Calculated properties

Calculations on GaCoFeGe (P4/mmm) (superlattice, 2/2 stacking) with r2SCAN meta-GGA yield a net magnetic moment μ of 0.57 μ_B/atom.
With DFT (PBEsol), we obtain for Heusler SnCo2Mn a net magnetic moment μ of 1.25 μ_B/atom. In experiments on SnCo2Mn (Fm-3m), the saturation moment per atom is 1.27 μB.